Formula & Space group & Case & Theory & Remark & Result \\
\hline
gaseous WMe5 & - & name: pentamethyltungsten & binary-encounter-Bethe (BEB) theory on Hartree-Fock orbitals with an ωB97M-V threshold & not checked against measurements; Hartree-Fock's electronic state may differ from DFT's & total electron-impact ionization cross section at 50 eV 19.9 Å²; total electron-impact ionization cross section at 70 eV 20.8 Å²; total electron-impact ionization cross section at 100 eV 20.1 Å²; total electron-impact ionization cross section at 200 eV 15.8 Å²; total electron-impact ionization cross section at 500 eV 9.15 Å²; total electron-impact ionization cross section at 1000 eV 5.52 Å² \\
TiF$_4$⁻ formation through loss of neutral AsH$_3$ in DEA to gaseous TiF$_4$(AsH$_3$) & - & - & ωB97M-V//ωB97X-D3(BJ) & not checked against measurements & thermochemical threshold energy at 0 K -1.65 eV \\
TS1 for Si–N bond cleavage in Si(NHSiH$_3$)(NH$_2$)$_2$–NHSiH$_3$ (silicon nitride cluster model) by OH⁻ in water & - & 3 further explicit waters, etchant at 1 mol/L, associative path; at this point: Si-O forms & ωB97M-V/SMD//B3LYP-D4 & - & Si-N Wiberg bond order (bond to the leaving group) 0.75; intrinsic atomic orbital charge on the central Si 1.71 e; intrinsic atomic orbital charge on the leaving N -1.18 e; Si-O Wiberg bond order (forming bond) 0.16 \\
vacant O site near the boundary between non-crystalline HfO$_2$ and non-crystalline In$_3$GaZn$_2$O$_8$ & - & 2.5 Å from interface 1 in a-In$_3$GaZn$_2$O$_8$, coordinated by 3 In and 1 Zn & TASK & one site in one model; the glass itself may hold the carrier; a lower structure may be missing; the same calculation in HSE06 missed its lab check & transition level above valence band of amorphous In3GaZn2O8 (+2/0) 1.56 eV \\
gas-phase dissociative ionization e⁻ + HfCl3(OMe) → HfCl3⁺ + OCH3 + 2 e⁻ & - & - & ωB97M-V//ωB97X-D3(BJ) & not checked against measurements & thermochemical threshold energy at 0 K 13.12 eV \\
atomic O adsorbed on α-cristobalite SiO2(101) with 4.9 Si-CH3 per nm² & - & coverage 0.61 per nm², reacted: CH3O (with CH3 from the surface, on Si) & r2SCAN+rVV10 & not checked against measurements; other products may be lower & reactive adsorption energy from the gas (negative if exothermic) -5.37 eV \\
4H-SiC & P6$_3$mc & lithium-on-silicon substitution, polytype 4H, cubic (k) Si lattice site, charge state q = -3 & HSE06 & - & distance from Li to C (the 3 nearest C) 2.02 Å; stretching force constant between Li and C (the 3 nearest C) 3.4 eV/Å²; distance from Li to C (the 4th nearest C) 2.05 Å; stretching force constant between Li and C (the 4th nearest C) 3.0 eV/Å² \\
Cu(111) with adsorbed N(CH$_3$)$_2$ & - & - & rev-vdW-DF2 & - & net Bader charge on the adsorbate -0.39 e; work function change on adsorption (one adsorbate per 0.9 nm²) -0.61 eV; highest harmonic wavenumber of the adsorbate 2926 cm-1 \\
zircon-type HfSiO$_4$ & - & silicon-on-hafnium antisite, charge state 0, Cs symmetry & r2SCAN & the structure may be metastable in r2SCAN & mean distance from Si to 4 O neighbours (for the defect's Si) 1.778 Å; net spin moment 0 μB \\
gaseous dmap & - & name: 1-dimethylamino-2-propoxyl radical & ωB97M-V//ωB97X-D3(BJ) & - & O 2p share of the extra electron's orbital in the relaxed anion 78 %; C 2p share of the extra electron's orbital in the relaxed anion 14 %; root-mean-square radius of the extra electron's orbital in the relaxed anion 1.5 Å \\
isolated Cl⁰–Cr⁰ atom pair & - & screened-to-unscreened ratio of the internuclear potential, for the lowest state found & scalar-relativistic r2SCAN & not checked against measurements & screening function (1.8 Å apart) -0.000680; screening function (2 Å apart) -0.00124 \\
bare Ir(111) & - & surface Ir atom (bonded to 9 Ir, and to Cl of the adsorbate; 0.1 Å above the adsorbate-free surface's top heavy atom; one of 2 alike) beside intact adsorbed AlCl3, coverage 0.98 per nm² & PBEsol ΔSCF on r2SCAN+rVV10 geometries & its lab check passed, but had no case like this & core-level Ir 4f7/2 binding energy (from the Fermi level, calibrated to one measured line) 60.59 eV; core-level Ir 4f7/2 binding-energy shift (relative to the substrate's own line) -0.21 eV \\
amorphous Ga-Zn oxide (Ga:Zn = 1:1) & - & O atom (bonded to 2 Ga and 1 Zn; to 1 Ga and 2 Zn without the defect; 1.95 Å from the defect) at an O vacancy holding two H (charge +2; as one H on metal and a hydroxyl; the missing O was bonded to 2 Ga and 1 Zn; nearest metals Ga at 1.7 Å, Ga at 2.1 Å, Zn at 2.2 Å, Zn at 3.3 Å and Zn at 3.5 Å) & HSE06 on r2SCAN geometries & such values missed their lab check; a learned potential made the glass & quadrupole coupling C_Q of ¹⁷O 4.52 MHz \\
amorphous 3:2:1 indium-gallium-zinc oxide & - & O atom (bonded to 3 In and 1 Zn; to 2 In and 1 Zn without the defect; 2.77 Å from the defect) at an O vacancy holding one H (charge +1; as H on metal; the missing O was bonded to 2 In and 2 Ga; nearest metals Ga at 2.1 Å, In at 2.2 Å, In at 2.2 Å, Ga at 2.4 Å and In at 3.5 Å) & r2SCAN & not checked against measurements; a learned potential made the glass; without the cell's charged background, about 0.2 eV higher per unit of positive charge; with the core hole its sign may differ & initial-state O 1s binding-energy shift (relative to its element's mean in the defect-free film) 0.17 eV; initial-state O 1s binding-energy shift (relative to the same atom without the defect) 0.12 eV \\
the transition state of the gas-phase abstraction Ru(PhEt)(chd) + H → Ru(cyclo[CH2CHCHCHCHCH])(PhEt) + H2 & - & doublet path; PhEt: ethylbenzene, chd: 1,3-cyclohexadiene & ωB97X-D3(BJ) & - & magnitude of the imaginary frequency 1172 cm-1; total Hirshfeld charge on the first reactant's atoms 0.05 e; net spin population on the first reactant's atoms 0.55 \\
an O vacancy in amorphous In-Ga oxide (In:Ga = 1:2) & - & 180-atom sample no. 2 & r2SCAN & a learned potential made the glass; not checked against measurements & mean energy over all O sites, relative to the most stable form found (charge +2, each only locally relaxed) 1.55 eV; standard deviation of the energy over all O sites (charge +2, each only locally relaxed) 0.69 eV \\